DFT results

## tetragonal CoFe6Ge (#123), gallium substituting for cobalt, 1 in every 4 substituted
r2SCAN results
substitution energy: 0.22 eV

## monoclinic AsGa4In4P7 (#8), lead substituting for indium (site 1 of 4), 1 in every 12 substituted
PET-OMat-S (machine-learned potential) results
substitution energy: 1.28 eV

## cubic Cu4PdTa (#216), platinum substituting for palladium, 1 in every 4 substituted
r2SCAN+SOC results
substitution energy: -0.59 eV

## Sc2NO (R-3m), Zr substituting for Sc, 1 in 26
HSE06 results
substitution energy: 0.91 eV